- RaCe2MnS5 (I4/mcm): r²SCAN electron density of states mass 0.69 m_e, effective density of conduction states at 300 K 1.4e+19 per cm³, distance to the next conduction band of its spin 0.16 eV, distance to the conduction bottom of the other spin 0.32 eV, hole mass 34 m_e, hole density of states mass 9.2 m_e
- Co2Sc2O7 (I41/a): r2SCAN+U electron density of states mass 1.0 m_e, effective density of conduction states at 300 K 2.7e+19 per cm³, distance to the next conduction band of its spin 0.09 eV, hole mass 3.1 m_e, hole density of states mass 4.9 m_e, effective density of valence states at 300 K 2.7e+20 per cm³
- NaAu(IO3)4 (P1): r²SCAN electron density of states mass 8.1 m_e, effective density of conduction states at 300 K 5.8e+20 per cm³, distance to the next conduction band 1.18 eV, hole mass 7.3 m_e, hole density of states mass 13 m_e, effective density of valence states at 300 K 1.2e+21 per cm³
- BiPoI (P3m1): r2SCAN+rVV10 electron density of states mass 0.22 m_e, effective density of conduction states at 300 K 2.5e+18 per cm³, distance to the next conduction band 0.76 eV, hole mass 0.53 m_e, hole density of states mass 0.99 m_e, effective density of valence states at 300 K 2.5e+19 per cm³
- C9H19B10N (P-1): r2SCAN+rVV10 electron density of states mass 8.2 m_e, effective density of conduction states at 300 K 5.9e+20 per cm³, distance to the next conduction band 0.00 eV, hole mass 11 m_e, hole density of states mass 6.8 m_e, effective density of valence states at 300 K 4.4e+20 per cm³
- barite-type calcium sulfate: r²SCAN electron density of states mass 0.75 m_e, effective density of conduction states at 300 K 1.6e+19 per cm³, distance to the next conduction band 0.18 eV, hole mass 5.2 m_e, hole density of states mass 12 m_e, effective density of valence states at 300 K 1e+21 per cm³
- C14H12N2O4SZn (P-1): r2SCAN+rVV10 electron density of states mass 4.8 m_e, effective density of conduction states at 300 K 2.6e+20 per cm³, distance to the next conduction band 0.11 eV, hole mass 10 m_e, hole density of states mass 8.6 m_e, effective density of valence states at 300 K 6.3e+20 per cm³
- Ag3SbCl8 (C222): r2SCAN+rVV10 electron density of states mass 2.1 m_e, effective density of conduction states at 300 K 7.5e+19 per cm³, distance to the next conduction band 2.76 eV, hole mass 1.3 m_e, hole density of states mass 2.0 m_e, effective density of valence states at 300 K 7e+19 per cm³